First-principles data

La-Ni-Al compound LaNi<sub>4</sub>Al (P-6m2) by PBEsol -> volume per atom 14.5 Å3/atom